{"formula": "amorphous AlYOxNy (Al:Y = 50:50, O:N = 71:29)", "xc": "r2SCAN+rVV10", "remark": "a learned potential made the glass; this method failed its lab check; its conductivities tend to be low", "thermal conductivity at 100 K from Allen-Feldman theory [W m⁻¹ K⁻¹]": 0.435, "thermal conductivity at 150 K from Allen-Feldman theory [W m⁻¹ K⁻¹]": 0.611, "thermal conductivity at 200 K from Allen-Feldman theory [W m⁻¹ K⁻¹]": 0.737, "thermal conductivity at 250 K from Allen-Feldman theory [W m⁻¹ K⁻¹]": 0.827, "thermal conductivity at 400 K from Allen-Feldman theory [W m⁻¹ K⁻¹]": 0.973, "thermal conductivity at 500 K from Allen-Feldman theory [W m⁻¹ K⁻¹]": 1.02}
{"formula": "amorphous Pb40Te60 oxide", "xc": "r2SCAN+rVV10", "remark": "a learned potential made the glass; this method failed its lab check; its conductivities tend to be low", "thermal conductivity at 100 K from Allen-Feldman theory [W m⁻¹ K⁻¹]": 0.247, "thermal conductivity at 150 K from Allen-Feldman theory [W m⁻¹ K⁻¹]": 0.303, "thermal conductivity at 200 K from Allen-Feldman theory [W m⁻¹ K⁻¹]": 0.342, "thermal conductivity at 250 K from Allen-Feldman theory [W m⁻¹ K⁻¹]": 0.370, "thermal conductivity at 400 K from Allen-Feldman theory [W m⁻¹ K⁻¹]": 0.414, "thermal conductivity at 500 K from Allen-Feldman theory [W m⁻¹ K⁻¹]": 0.428}
{"formula": "amorphous Al0.56B0.22Y0.22O1.5", "xc": "r2SCAN+rVV10", "remark": "a learned potential made the glass; this method failed its lab check; its conductivities tend to be low", "thermal conductivity at 100 K from Allen-Feldman theory [W m⁻¹ K⁻¹]": 0.455, "thermal conductivity at 150 K from Allen-Feldman theory [W m⁻¹ K⁻¹]": 0.662, "thermal conductivity at 200 K from Allen-Feldman theory [W m⁻¹ K⁻¹]": 0.812, "thermal conductivity at 250 K from Allen-Feldman theory [W m⁻¹ K⁻¹]": 0.920, "thermal conductivity at 400 K from Allen-Feldman theory [W m⁻¹ K⁻¹]": 1.10, "thermal conductivity at 500 K from Allen-Feldman theory [W m⁻¹ K⁻¹]": 1.16}
{"formula": "amorphous Ge33Se27Te40", "xc": "r2SCAN+rVV10", "remark": "a learned potential made the glass; this method failed its lab check; its conductivities tend to be low", "thermal conductivity at 100 K from Allen-Feldman theory [W m⁻¹ K⁻¹]": 0.123, "thermal conductivity at 150 K from Allen-Feldman theory [W m⁻¹ K⁻¹]": 0.128, "thermal conductivity at 200 K from Allen-Feldman theory [W m⁻¹ K⁻¹]": 0.130, "thermal conductivity at 250 K from Allen-Feldman theory [W m⁻¹ K⁻¹]": 0.131, "thermal conductivity at 400 K from Allen-Feldman theory [W m⁻¹ K⁻¹]": 0.133, "thermal conductivity at 500 K from Allen-Feldman theory [W m⁻¹ K⁻¹]": 0.133}
{"formula": "amorphous Si–C–H (34 at.% Si, 52 at.% C and 14 at.% H, density 2.204 g/cm³)", "xc": "r2SCAN+rVV10", "remark": "a learned potential made the glass; this method failed its lab check; its conductivities tend to be low", "thermal conductivity at 600 K from Allen-Feldman theory [W m⁻¹ K⁻¹]": 1.07}
{"formula": "amorphous Hf0.85Ba0.15O1.85", "xc": "r2SCAN+rVV10", "remark": "a learned potential made the glass; this method failed its lab check; its conductivities tend to be low", "thermal conductivity at 100 K from Allen-Feldman theory [W m⁻¹ K⁻¹]": 0.368, "thermal conductivity at 150 K from Allen-Feldman theory [W m⁻¹ K⁻¹]": 0.494, "thermal conductivity at 200 K from Allen-Feldman theory [W m⁻¹ K⁻¹]": 0.591, "thermal conductivity at 250 K from Allen-Feldman theory [W m⁻¹ K⁻¹]": 0.660, "thermal conductivity at 400 K from Allen-Feldman theory [W m⁻¹ K⁻¹]": 0.772, "thermal conductivity at 500 K from Allen-Feldman theory [W m⁻¹ K⁻¹]": 0.806}
{"formula": "amorphous Bi66Pb34 oxide", "xc": "r2SCAN+rVV10", "remark": "a learned potential made the glass; the cells have voids; this method failed its lab check; its conductivities tend to be low", "thermal conductivity at 600 K from Allen-Feldman theory [W m⁻¹ K⁻¹]": 0.416}
{"formula": "amorphous HfYSiOxNy (Hf:Y:Si = 74:15:11, O:N = 80:20)", "xc": "r2SCAN+rVV10", "remark": "a learned potential made the glass; this method failed its lab check; its conductivities tend to be low", "thermal conductivity at 600 K from Allen-Feldman theory [W m⁻¹ K⁻¹]": 0.898}
{"formula": "amorphous hafnium zirconium yttrium titanium oxide (Zr/(Hf+Zr+Y+Ti) = 0.19, Y/(Hf+Zr+Y+Ti) = 0.11, Ti/(Hf+Zr+Y+Ti) = 0.05)", "xc": "r2SCAN+rVV10", "remark": "a learned potential made the glass; this method failed its lab check; its conductivities tend to be low", "thermal conductivity at 100 K from Allen-Feldman theory [W m⁻¹ K⁻¹]": 0.414, "thermal conductivity at 150 K from Allen-Feldman theory [W m⁻¹ K⁻¹]": 0.582, "thermal conductivity at 200 K from Allen-Feldman theory [W m⁻¹ K⁻¹]": 0.709, "thermal conductivity at 250 K from Allen-Feldman theory [W m⁻¹ K⁻¹]": 0.800, "thermal conductivity at 400 K from Allen-Feldman theory [W m⁻¹ K⁻¹]": 0.945, "thermal conductivity at 500 K from Allen-Feldman theory [W m⁻¹ K⁻¹]": 0.989}
{"formula": "amorphous Ta0.51Te0.49O2.255", "xc": "r2SCAN+rVV10", "remark": "a learned potential made the glass; this method failed its lab check; its conductivities tend to be low", "thermal conductivity at 100 K from Allen-Feldman theory [W m⁻¹ K⁻¹]": 0.310, "thermal conductivity at 150 K from Allen-Feldman theory [W m⁻¹ K⁻¹]": 0.410, "thermal conductivity at 200 K from Allen-Feldman theory [W m⁻¹ K⁻¹]": 0.480, "thermal conductivity at 250 K from Allen-Feldman theory [W m⁻¹ K⁻¹]": 0.532, "thermal conductivity at 400 K from Allen-Feldman theory [W m⁻¹ K⁻¹]": 0.619, "thermal conductivity at 500 K from Allen-Feldman theory [W m⁻¹ K⁻¹]": 0.648}
{"formula": "amorphous Si0.64N0.36 (density 2.550 g/cm³)", "xc": "r2SCAN+rVV10", "remark": "a learned potential made the glass; this method failed its lab check; its conductivities tend to be low", "thermal conductivity at 600 K from Allen-Feldman theory [W m⁻¹ K⁻¹]": 1.05}
{"formula": "amorphous Zr0.9Hf0.1O2", "xc": "r2SCAN+rVV10", "remark": "a learned potential made the glass; this method failed its lab check; its conductivities tend to be low", "thermal conductivity at 100 K from Allen-Feldman theory [W m⁻¹ K⁻¹]": 0.486, "thermal conductivity at 150 K from Allen-Feldman theory [W m⁻¹ K⁻¹]": 0.704, "thermal conductivity at 200 K from Allen-Feldman theory [W m⁻¹ K⁻¹]": 0.860, "thermal conductivity at 250 K from Allen-Feldman theory [W m⁻¹ K⁻¹]": 0.969, "thermal conductivity at 400 K from Allen-Feldman theory [W m⁻¹ K⁻¹]": 1.14, "thermal conductivity at 500 K from Allen-Feldman theory [W m⁻¹ K⁻¹]": 1.19}
{"formula": "amorphous (SiO2)0.592(CaO)0.408", "xc": "r2SCAN+rVV10", "remark": "a learned potential made the glass; this method failed its lab check; its conductivities tend to be low", "thermal conductivity at 600 K from Allen-Feldman theory [W m⁻¹ K⁻¹]": 0.968}
{"formula": "amorphous Ta0.68Hf0.18Y0.14O2.27", "xc": "r2SCAN+rVV10", "remark": "a learned potential made the glass; this method failed its lab check; its conductivities tend to be low", "thermal conductivity at 100 K from Allen-Feldman theory [W m⁻¹ K⁻¹]": 0.371, "thermal conductivity at 150 K from Allen-Feldman theory [W m⁻¹ K⁻¹]": 0.499, "thermal conductivity at 200 K from Allen-Feldman theory [W m⁻¹ K⁻¹]": 0.593, "thermal conductivity at 250 K from Allen-Feldman theory [W m⁻¹ K⁻¹]": 0.662, "thermal conductivity at 400 K from Allen-Feldman theory [W m⁻¹ K⁻¹]": 0.780, "thermal conductivity at 500 K from Allen-Feldman theory [W m⁻¹ K⁻¹]": 0.819}
{"formula": "amorphous Al0.54La0.46O1.5", "xc": "r2SCAN+rVV10", "remark": "a learned potential made the glass; this method failed its lab check; its conductivities tend to be low", "thermal conductivity at 600 K from Allen-Feldman theory [W m⁻¹ K⁻¹]": 0.922}
{"formula": "amorphous As39S40Se21", "xc": "r2SCAN+rVV10", "remark": "a learned potential made the glass; this method failed its lab check; its conductivities tend to be low", "thermal conductivity at 600 K from Allen-Feldman theory [W m⁻¹ K⁻¹]": 0.166}
{"formula": "amorphous In0.54Sn0.32Ga0.14O1.66", "xc": "r2SCAN+rVV10", "remark": "a learned potential made the glass; this method failed its lab check; its conductivities tend to be low", "thermal conductivity at 100 K from Allen-Feldman theory [W m⁻¹ K⁻¹]": 0.443, "thermal conductivity at 150 K from Allen-Feldman theory [W m⁻¹ K⁻¹]": 0.586, "thermal conductivity at 200 K from Allen-Feldman theory [W m⁻¹ K⁻¹]": 0.685, "thermal conductivity at 250 K from Allen-Feldman theory [W m⁻¹ K⁻¹]": 0.754, "thermal conductivity at 400 K from Allen-Feldman theory [W m⁻¹ K⁻¹]": 0.860, "thermal conductivity at 500 K from Allen-Feldman theory [W m⁻¹ K⁻¹]": 0.892}
{"formula": "amorphous La33Ta29Ti20Ge18 oxide", "xc": "r2SCAN+rVV10", "remark": "a learned potential made the glass; this method failed its lab check; its conductivities tend to be low", "thermal conductivity at 600 K from Allen-Feldman theory [W m⁻¹ K⁻¹]": 0.820}
{"formula": "amorphous Y0.83Si0.17O1.585", "xc": "r2SCAN+rVV10", "remark": "a learned potential made the glass; this method failed its lab check; its conductivities tend to be low", "thermal conductivity at 100 K from Allen-Feldman theory [W m⁻¹ K⁻¹]": 0.470, "thermal conductivity at 150 K from Allen-Feldman theory [W m⁻¹ K⁻¹]": 0.632, "thermal conductivity at 200 K from Allen-Feldman theory [W m⁻¹ K⁻¹]": 0.738, "thermal conductivity at 250 K from Allen-Feldman theory [W m⁻¹ K⁻¹]": 0.808, "thermal conductivity at 400 K from Allen-Feldman theory [W m⁻¹ K⁻¹]": 0.913, "thermal conductivity at 500 K from Allen-Feldman theory [W m⁻¹ K⁻¹]": 0.943}
{"formula": "amorphous Ti0.44Si0.33Ta0.23O2.115", "xc": "r2SCAN+rVV10", "remark": "a learned potential made the glass; this method failed its lab check; its conductivities tend to be low", "thermal conductivity at 100 K from Allen-Feldman theory [W m⁻¹ K⁻¹]": 0.384, "thermal conductivity at 150 K from Allen-Feldman theory [W m⁻¹ K⁻¹]": 0.530, "thermal conductivity at 200 K from Allen-Feldman theory [W m⁻¹ K⁻¹]": 0.635, "thermal conductivity at 250 K from Allen-Feldman theory [W m⁻¹ K⁻¹]": 0.714, "thermal conductivity at 400 K from Allen-Feldman theory [W m⁻¹ K⁻¹]": 0.857, "thermal conductivity at 500 K from Allen-Feldman theory [W m⁻¹ K⁻¹]": 0.908}
{"formula": "amorphous Ge23Sb23Se54", "xc": "r2SCAN+rVV10", "remark": "a learned potential made the glass; this method failed its lab check; its conductivities tend to be low", "thermal conductivity at 100 K from Allen-Feldman theory [W m⁻¹ K⁻¹]": 0.145, "thermal conductivity at 150 K from Allen-Feldman theory [W m⁻¹ K⁻¹]": 0.154, "thermal conductivity at 200 K from Allen-Feldman theory [W m⁻¹ K⁻¹]": 0.157, "thermal conductivity at 250 K from Allen-Feldman theory [W m⁻¹ K⁻¹]": 0.159, "thermal conductivity at 400 K from Allen-Feldman theory [W m⁻¹ K⁻¹]": 0.161, "thermal conductivity at 500 K from Allen-Feldman theory [W m⁻¹ K⁻¹]": 0.161}
{"formula": "amorphous Zr0.51Ba0.28Ti0.21O1.72", "xc": "r2SCAN+rVV10", "remark": "a learned potential made the glass; this method failed its lab check; its conductivities tend to be low", "thermal conductivity at 100 K from Allen-Feldman theory [W m⁻¹ K⁻¹]": 0.372, "thermal conductivity at 150 K from Allen-Feldman theory [W m⁻¹ K⁻¹]": 0.511, "thermal conductivity at 200 K from Allen-Feldman theory [W m⁻¹ K⁻¹]": 0.612, "thermal conductivity at 250 K from Allen-Feldman theory [W m⁻¹ K⁻¹]": 0.683, "thermal conductivity at 400 K from Allen-Feldman theory [W m⁻¹ K⁻¹]": 0.797, "thermal conductivity at 500 K from Allen-Feldman theory [W m⁻¹ K⁻¹]": 0.831}
{"formula": "amorphous Ge0.7Zr0.3O2", "xc": "r2SCAN+rVV10", "remark": "a learned potential made the glass; this method failed its lab check; its conductivities tend to be low", "thermal conductivity at 100 K from Allen-Feldman theory [W m⁻¹ K⁻¹]": 0.388, "thermal conductivity at 150 K from Allen-Feldman theory [W m⁻¹ K⁻¹]": 0.513, "thermal conductivity at 200 K from Allen-Feldman theory [W m⁻¹ K⁻¹]": 0.594, "thermal conductivity at 250 K from Allen-Feldman theory [W m⁻¹ K⁻¹]": 0.652, "thermal conductivity at 400 K from Allen-Feldman theory [W m⁻¹ K⁻¹]": 0.748, "thermal conductivity at 500 K from Allen-Feldman theory [W m⁻¹ K⁻¹]": 0.780}
{"formula": "amorphous As34In9Se57", "xc": "r2SCAN+rVV10", "remark": "a learned potential made the glass; this method failed its lab check; its conductivities tend to be low", "thermal conductivity at 600 K from Allen-Feldman theory [W m⁻¹ K⁻¹]": 0.158}
{"formula": "amorphous IGTO (Ga:In:Sn = 37:32:31)", "xc": "r2SCAN+rVV10", "remark": "a learned potential made the glass; this method failed its lab check; its conductivities tend to be low", "thermal conductivity at 600 K from Allen-Feldman theory [W m⁻¹ K⁻¹]": 0.907}
{"formula": "amorphous As37Sb22Te41", "xc": "r2SCAN+rVV10", "remark": "a learned potential made the glass; this method failed its lab check; its conductivities tend to be low", "thermal conductivity at 100 K from Allen-Feldman theory [W m⁻¹ K⁻¹]": 0.134, "thermal conductivity at 150 K from Allen-Feldman theory [W m⁻¹ K⁻¹]": 0.140, "thermal conductivity at 200 K from Allen-Feldman theory [W m⁻¹ K⁻¹]": 0.142, "thermal conductivity at 250 K from Allen-Feldman theory [W m⁻¹ K⁻¹]": 0.143, "thermal conductivity at 400 K from Allen-Feldman theory [W m⁻¹ K⁻¹]": 0.144, "thermal conductivity at 500 K from Allen-Feldman theory [W m⁻¹ K⁻¹]": 0.144}
{"formula": "amorphous Ga0.59Sn0.41O1.705", "xc": "r2SCAN+rVV10", "remark": "a learned potential made the glass; this method failed its lab check; its conductivities tend to be low", "thermal conductivity at 100 K from Allen-Feldman theory [W m⁻¹ K⁻¹]": 0.464, "thermal conductivity at 150 K from Allen-Feldman theory [W m⁻¹ K⁻¹]": 0.625, "thermal conductivity at 200 K from Allen-Feldman theory [W m⁻¹ K⁻¹]": 0.735, "thermal conductivity at 250 K from Allen-Feldman theory [W m⁻¹ K⁻¹]": 0.811, "thermal conductivity at 400 K from Allen-Feldman theory [W m⁻¹ K⁻¹]": 0.932, "thermal conductivity at 500 K from Allen-Feldman theory [W m⁻¹ K⁻¹]": 0.969}
{"formula": "amorphous Si79Ti21 oxide", "xc": "r2SCAN+rVV10", "remark": "a learned potential made the glass; the cells have voids; this method failed its lab check; its conductivities tend to be low", "thermal conductivity at 100 K from Allen-Feldman theory [W m⁻¹ K⁻¹]": 0.462, "thermal conductivity at 150 K from Allen-Feldman theory [W m⁻¹ K⁻¹]": 0.630, "thermal conductivity at 200 K from Allen-Feldman theory [W m⁻¹ K⁻¹]": 0.744, "thermal conductivity at 250 K from Allen-Feldman theory [W m⁻¹ K⁻¹]": 0.827, "thermal conductivity at 400 K from Allen-Feldman theory [W m⁻¹ K⁻¹]": 0.974, "thermal conductivity at 500 K from Allen-Feldman theory [W m⁻¹ K⁻¹]": 1.03}
{"formula": "amorphous Hf0.45Si0.34Al0.11Y0.1O1.895", "xc": "r2SCAN+rVV10", "remark": "a learned potential made the glass; this method failed its lab check; its conductivities tend to be low", "thermal conductivity at 100 K from Allen-Feldman theory [W m⁻¹ K⁻¹]": 0.351, "thermal conductivity at 150 K from Allen-Feldman theory [W m⁻¹ K⁻¹]": 0.479, "thermal conductivity at 200 K from Allen-Feldman theory [W m⁻¹ K⁻¹]": 0.573, "thermal conductivity at 250 K from Allen-Feldman theory [W m⁻¹ K⁻¹]": 0.642, "thermal conductivity at 400 K from Allen-Feldman theory [W m⁻¹ K⁻¹]": 0.762, "thermal conductivity at 500 K from Allen-Feldman theory [W m⁻¹ K⁻¹]": 0.802}
{"formula": "amorphous Hf72Sr28 oxynitride with 29% N", "xc": "r2SCAN+rVV10", "remark": "a learned potential made the glass; this method failed its lab check; its conductivities tend to be low", "thermal conductivity at 600 K from Allen-Feldman theory [W m⁻¹ K⁻¹]": 0.797}
{"formula": "amorphous SiAlOxNy (Si:Al = 53:47, O:N = 78:22)", "xc": "r2SCAN+rVV10", "remark": "a learned potential made the glass; this method failed its lab check; its conductivities tend to be low", "thermal conductivity at 600 K from Allen-Feldman theory [W m⁻¹ K⁻¹]": 1.45}
{"formula": "amorphous B–C–N–H (48 at.% B, 8 at.% C, 39 at.% N and 5 at.% H, density 3.013 g/cm³)", "xc": "r2SCAN+rVV10", "remark": "a learned potential made the glass; the glass is under strong stress; this method failed its lab check; its conductivities tend to be low", "thermal conductivity at 600 K from Allen-Feldman theory [W m⁻¹ K⁻¹]": 3.21}